DFT results

Task: estimate the r2SCAN-D4//ωB97X-D3(BJ) result for the gas-phase dissociation SiF2(NEtMe) → SiF2 + NEtMe (remark: not checked against measurements).
Answer: bond cleavage energy at 0 K 2.14 eV

Task: estimate the DFT (r2SCAN) result for the vacancy–lithium complex (V_O–Li_Zn) in B4 zinc monoxide (in its lowest form at each charge) (remark: not checked against measurements).
Answer: relaxation volume at charge +1, Fermi level at the top of the valence band 8.0 Å^3, relaxation volume for q = +1, EF at the CBM 9.7 Å^3, ∂E^f/∂ε_biax, (001) plane, tensile ε > 0, q = +1, EF = VBM -104 meV/%, strain derivative of the defect formation energy for uniaxial stress along [100] (tensile strain positive), charge state +1, EF at the VBM, minimum over defect orientations -30 meV/% and upper limit over orientations of the formation energy vs. tensile strain slope, uniaxial stress along [100], charge +1, Fermi energy at the valence band edge -21 meV/%

Task: estimate the rev-vdW-DF2 result for SiFI* dissociation to SiI* + F* over the hexagonal MoSi2(10-11) surface with Si termination.
Answer: fluorine-silicon distance in the activated complex (bond being broken) 1.87 Å, imaginary frequency of the transition state (magnitude, rigid slab) 76 cm⁻¹, Bader charge on the adsorbate in the transition state (net) -0.50 e and ZPE correction to Ea,fwd -0.02 eV

Q: What does RPBE//rev-vdW-DF2 give for the reaction Ru(MeCp)2(g) + 31/2 O2(g) → Ru(s) + 12 CO2(g) + 7 H2O(g) (remark: this method missed its lab check, putting depositions too far uphill)?
A: The ΔE_elec of reaction is -63.28 eV, the free energy change of the reaction at 200 °C, 1 bar of each gas is -64.27 eV, the free energy change of the reaction at 300 °C, 1 bar of each gas is -64.56 eV and the free energy change of the reaction at 400 °C, 1 bar of each gas is -64.87 eV.

Task: estimate the rev-vdW-DF2//r2SCAN+rVV10 result for the reaction O-H* + Hf(NMe2)4 → O-Hf(NMe2)3* + HNMe2 (Hf(NMe2)4 = tetrakis(dimethylamido)hafnium) at a full inhibitor layer of bis(dimethylamino)dimethylsilane (bound by SiMe2(NMe2)2 + H* → SiC4H12N* + C2H7N; 2.0 per nm²) on a-TiO2 (4.1 OH/nm²) (1.46 nm² cell) (remark: not checked against measurements; from a constrained structure, not a true saddle; one patch of a glass that a learned potential made; the true top may be higher).
Answer: energy of the transition state with respect to the separated reactants -0.04 eV, reaction barrier from the adsorbed state 0.71 eV and change in transition-state energy due to the inhibitor (inhibited − uninhibited, most favorable site on each) 1.73 eV

Task: estimate the rev-vdW-DF2 on r2SCAN+rVV10 geometries result for one Mg atom on suspended single-layer 1T-TiS2 with a closest-spaced pair of V_S, one per face (remark: the same calculation in r2SCAN+rVV10 missed its lab check; the empty opening is metastable).
Answer: binding energy at the global-minimum site with respect to the free atom, positive if bound 1.81 eV, penetration transition-state energy vs. free atom -0.72 eV, energy at the most stable site relative to an adatom on the pristine sheet 0.62 eV and transition-state energy of through-layer migration, adatom on the pristine layer as reference 1.71 eV

Q: What does transition-state theory on HSE06-D3(BJ)//r2SCAN+rVV10 give for the reaction GeH4(g) → GeH3* + H* (dissociative adsorption; GeH3 goes to the Ge rest atom and H to the Ge adatom) at an adatom and the nearest rest atom (bare Ge and bare Ge) on clean (111) surface of germanium in its 2×2 adatom reconstruction (1.66 nm² cell) (remark: r2SCAN+rVV10 missed its lab check on barriers)?
A: The log rate (base 10, s⁻¹ per free site) with the gas at 1 Torr as the initial state, at 300 °C is -1.6, the log rate (base 10, s⁻¹ per free site) with the gas at 1 Torr as the initial state, at 400 °C is -1.0, the log rate (base 10, s⁻¹ per free site) with the gas at 1 Torr as the initial state, at 500 °C is -0.5, the log10[k(300 °C)/s⁻¹], starting from the adsorbed state is 3.9, the log10[k(400 °C)/s⁻¹], starting from the adsorbed state is 4.9 and the log10[k(500 °C)/s⁻¹], starting from the adsorbed state is 5.6.

Q: What does transition-state theory on ωB97M-V//PBE0-D3(BJ) give for the gas-phase reaction SeH(SMe) → Se + MeSH (remark: not checked against measurements; the saddle lies below the separated products; the products need a change of spin)?
A: The log10 of the high-pressure-limit rate constant in s⁻¹ at 200 °C is -3.7, the log10 of the high-pressure-limit rate constant in s⁻¹ at 300 °C is -0.5 and the log10 of the high-pressure-limit rate constant in s⁻¹ at 400 °C is 1.5.

Q: What does rev-vdW-DF2 give for Ti substituting for one Al atom at a depth of 4.7 Å in Al(111)?
A: The signed vertical distance of Ti above the clean slab's top atoms is -4.77 Å, the displacement Δr of Ti from its nominal lattice site is 0.07 Å, the Ti–Al NN distance is 2.82 Å, the net Bader charge of Ti is 0.79 e and the Δr_max (host atoms) is 0.09 Å.

Q: What does DFT (r2SCAN) give for an In atom (bonded to 6 O; 3.56 Å from the defect) at interstitial H (charge -1; as H on metal; nearest metals In at 1.8 Å, Zn at 1.8 Å, Ga at 2.8 Å, In at 2.9 Å and Zn at 3.0 Å) in amorphous InGaZnO_x (In/Ga/Zn molar ratio 4/2/3) (remark: not checked against measurements; a learned potential made the glass; usually not the lowest form at this charge; without the cell's charged background, about 0.2 eV higher per unit of positive charge; with the core hole its sign may differ)?
A: The initial-state In 1s binding energy relative to the average for indium in the defect-free film is -0.25 eV and the initial-state In 1s core-level shift (CLS) from the same atom's binding energy in the pristine structure is -0.20 eV.

Q: What does LAK give for SnNb3S6 (tin niobium sulfide) (P63/mcm) (r2SCAN structure)?
A: The G/A (ballistic) across (0001) is 0.0445 ×10¹⁵ S/m², the G/A (ballistic) across (10-10) is 0.248 ×10¹⁵ S/m², the G/A (ballistic) across (11-20) is 0.248 ×10¹⁵ S/m² and the G/A (ballistic) across (10-11) is 0.235 ×10¹⁵ S/m².

Q: What does r2SCAN+rVV10 give for TiO2:Al,Cl (α-PbO2 structure, 1 Al_Ti and 1 Cl_O per cell of 16 f.u.) (lowest arrangement found, stress-free, space group P1) (remark: not checked against measurements; the α-PbO2-type cell's phonons weren't tested)?
A: The average Ti bond length is 1.937 Å, the Ti effective coordination number is 5.3, the average Al bond length is 1.895 Å and the Al effective coordination number is 5.4.

Task: estimate the r2SCAN+rVV10 result for In-doped rocksalt Al0.67Sc0.33N with 12.5% of the cation sites substituted (stress-free, one quasi-random Al26Sc16In6N48 cell).
Answer: effective coordination number of aluminum 5.7, average bond length of Al 2.085 Å, effective coordination number of scandium 5.8, average bond length of Sc 2.184 Å, effective coordination number of indium 5.8 and average bond length of In 2.224 Å

Q: What does TASK on r2SCAN geometries give for InGaZnO4 (R3m) with [Sn_Ga] = 4.9×10²⁰ cm⁻³ (4% of all Ga sites) (crystal with Ga and Zn in separate layers, periodic array of neutral dopants, at the undoped r2SCAN lattice, no spin-orbit coupling) (remark: not checked against measurements)?
A: The calculated band gap of the pristine host is 2.669 eV.

Q: What does RPBE-D3//r2SCAN+rVV10 give for HfCl4 on the clean SrO-terminated tetragonal SrTiO3(001) surface (coverage 0.83 per nm², intact) (remark: not checked against measurements; the real surface's reconstruction is left out; a bond of the surface opens)?
A: The adsorption energy, defined as E(adsorbate/surface) − E(surface) − E(free adsorbate) is -4.20 eV.

Q: What does HISS give for chromium on the gallium site (Cr_Ga) in beta-gallia (C2/m) (on the Ga site with 4 O neighbours at a mean 1.84 Å, net spin 0 μB at charge +3 and 1 μB at charge +2) (remark: the host also self-traps holes; such barriers missed their lab check, and real ones can be far lower)?
A: The classical hole-capture energy barrier from the crossing of the configuration-coordinate curves, initial charge +2 is 0.11 eV and the Eb (Marcus), hole capture, q = +2 is 0.11 eV.